Calculated properties

PBEsol predicts that K₂UF₆ (P-62m) has an elastic stiffness c44 of 15.94 GPa, a ν_VRH of 0.311, a speed of sound (longitudinal, polycrystalline) of 3.833 km/s, a transverse wave speed cT in a polycrystalline solid of 2.006 km/s and a Debye temperature derived from elastic moduli of 269.8 K.

r2SCAN predicts that Al₂B₆N₅P₃ (P3m1) has a directionally averaged hole effective mass (harmonic mean) of 0.361 m_e and a median optical transition energy of 7.724 eV.